Simulation summary

With HSE06 + transition-state theory with r2SCAN prefactors, we obtain for H_i in a-In-Al-Zn-O (In:Al:Zn = 3:1:2) (remark: a learned potential made the glass; the activation energy is too high, to judge by measurements on In-Ga-Zn oxides) a standard deviation over samples of the activation energy of the defect's diffusivity (charge +1, 100 to 400 °C) of 0.16 eV.